Calculations on SrAg2Al3 (space group P6/mmm, #191) with PBEsol yield a density of states within about 0.2 eV of the Fermi energy of 0.269 states/eV per atom, a G_Hill of 48.99 GPa, a Young's modulus (Voigt–Reuss–Hill average) of 121.1 GPa, a C11 of 130.4 GPa, a C12 of 40.92 GPa and a C13 of 46.98 GPa.
With TASK, we obtain for Ta2PtAl3 (space group R-3m) a density of states within about 0.2 eV of the Fermi energy of 0.353 states/eV per atom.
With MS1, we obtain for BaLi4Y4 (space group I4/mmm, #139) a density of states within about 0.2 eV of the Fermi energy of 0.998 states/eV per atom.
Calculations on RuCo2NiAl2 (space group P3m1, #156) (5 GPa) with r2SCAN yield a density of states within about 0.2 eV of the Fermi energy of 0.570 states/eV per atom, a spin polarization P close to the Fermi level of -35.77 % and a maximum spin magnetic moment on a single atom of 1.188 μ_B.
Calculations on VWB4 (space group Pmmm, #47) with HSE06 yield a density of states within about 0.2 eV of the Fermi energy of 0.307 states/eV per atom, a G_Hill of 207.6 GPa, a Young's modulus (Voigt–Reuss–Hill average) of 515.9 GPa, a Poisson's ratio from the Hill-averaged bulk and shear moduli of 0.243, a longitudinal sound speed in the polycrystalline material of 8.058 km s⁻¹ and a polycrystalline shear wave velocity of 4.697 km s⁻¹.
Calculations on La5YSe4 (space group I4/m, #87) with vdW-DF-C09 yield a density of states within about 0.2 eV of the Fermi energy of 1.040 states/eV per atom.
Calculations on SrCuGa (space group P63/mmc, #194) with vdW-DF-C09 yield a density of states within about 0.2 eV of the Fermi energy of 0.723 states/eV per atom.
With TPSS, we obtain for ordered Sn0.5Ge0.4Si0.1 (space group Cm, #8) a density of states within about 0.2 eV of the Fermi energy of 0.027 states/eV per atom.
Calculations on VCrMnGe (space group F-43m, #216) (-2.4% [110] uniaxial strain) with PBEsol (remark: doubtful) yield a density of states within about 0.2 eV of the Fermi energy of 0.809 states/eV per atom, an average Fermi velocity of 1.999 10⁵ m/s, a spin polarization P close to the Fermi level of -66.57 %, a maximum spin magnetic moment on a single atom of 1.317 μ_B, a MCA energy (positive for easy-axis anisotropy) of -0.004 meV atom⁻¹ and a magnetocrystalline anisotropy energy per unit volume (positive values favor an easy axis) of -0.057 MJ/m³.
Calculations on C15 HfFe2 with WC yield a density of states within about 0.2 eV of the Fermi energy of 0.706 states/eV per atom, a spin polarization P close to the Fermi level of -0.67 % and a maximum spin magnetic moment on a single atom of 1.903 μ_B.
With vdW-DF-C09, we obtain for BaAgZn2 (space group R-3m, #166) a density of states within about 0.2 eV of the Fermi energy of 0.629 states/eV per atom and an average Fermi velocity of 5.466 10⁵ m/s.
With PBEsol, we obtain for SmFeGe (space group P4/nmm) a density of states within about 0.2 eV of the Fermi energy of 3.935 states/eV per atom, a spin polarization P close to the Fermi level of 86.37 % and a maximum spin magnetic moment on a single atom of 5.613 μ_B.
Calculations on YHfSb (space group P4/nmm, #129) with v2-sregTM yield a density of states within about 0.2 eV of the Fermi energy of 0.807 states/eV per atom.
Calculations on MnB4 (space group Immm) (+1.5% biaxial strain in the (001) plane) with PBEsol yield a density of states within about 0.2 eV of the Fermi energy of 0.156 states/eV per atom, a spin polarization P close to the Fermi level of -16.17 %, a maximum spin magnetic moment on a single atom of 0.566 μ_B, a strain energy of 5.789 meV atom⁻¹ and a half-trace of the in-plane stress tensor (compression negative) of 9.490 GPa.
Calculations on VWAl (space group P3m1) with HSE06 yield a density of states within about 0.2 eV of the Fermi energy of 0.190 states/eV per atom and an average Fermi velocity of 6.674 10⁵ m/s.
Calculations on Al3Mo2Cu (space group P4/mmm, #123) with PBEsol+SOC yield a density of states within about 0.2 eV of the Fermi energy of 0.546 states/eV per atom.